crystal; space group; case; theory; remark; result; experimental value
ZrMoSe3Te; #156; at 4 GPa; optB88-vdW; -; mean density of states in a window of roughly ±0.2 eV centred on EF 0.480 states/eV per atom; -
PdAuNiIn; #47; -; MS-B86bl; -; "mean density of states in a window of roughly ±0.2 eV centred on EF 0.305 states/eV per atom; ⟨vF⟩ 3.731 10⁵ m/s"; -
gamma-Si3N4; -; +1% biaxial strain in the (111) plane; sX-LDA; -; computed E_gap 4.33 eV; unstrained Si3N4 (γ, spinel, Fd-3m): band gap 5.05 eV (direct)
HfTaNi4Si4; #65; at 5 GPa; DFT-r2SCAN; -; mean density of states in a window of roughly ±0.2 eV centred on EF 0.513 states/eV per atom; -
In2Te5; I4/m; -1.5% biaxial strain in the (001) plane; HLE16; -; "relative permittivity εr (electronic contribution, averaged over directions) 10.27; n_avg (long-wavelength limit, mean over directions) 3.205"; -
Na2LiI3Br6; #12; -; DFT-HSE06; -; "directional harmonic mean hole mass ⟨1/mh*⟩⁻¹ 1.443 m0; Γ-point frequency of the computational cell's topmost phonon branch 207.4 cm-1"; -
Sr3Ag2Cu2P4; #164; -; optB88-vdW; doubtful: it includes the strain energy of another functional's geometry; enthalpy of formation -0.64 eV per atom; -
cubic Pt3Al; -; -2.4% biaxial strain in the (001) plane; DFT-PBEsol; doubtful; energy relative to the unstrained structure 21.07 meV atom⁻¹; -